Crystal & Case & Method & Remark & Change in adsorption energy relative to the clean surface (positive = weaker binding) [eV] \\
\hline
MoO$_2$I$_2$ on CO-precovered Mo(110) (10.7 CO/nm²) & slab cell with a surface area of 1.12 nm² & r2SCAN+rVV10//rev-vdW-DF2 & the same calculation in rev-vdW-DF2 missed its lab check on clean surfaces; the layer rearranges into a higher form than its reference, and a lower one may exist; it may split as it lands & 4.59 \\